DFT results

| Formula | Space group | System | Functional | Result |
|---|---|---|---|---|
| Al2Rh3W | - | (101)-oriented slab, thickness ≈ 11 Å, indexed as {301} in the underlying tetragonal cell, Ga substituted for the outermost Al | PBEsol | mean distance to the nearest neighbour 2.530 Å; height between the outermost atoms 10.19 Å; distance from a replaced site to the nearest atom of the rest of the film 2.481 Å |
| RbSTl(110) surface | C2/m, #12 | 4.2-Å-thick slab | PBEsol | mean distance to the nearest neighbour 2.881 Å; distance between the film's outermost nuclei 3.649 Å; shortest distance between two atoms 2.735 Å |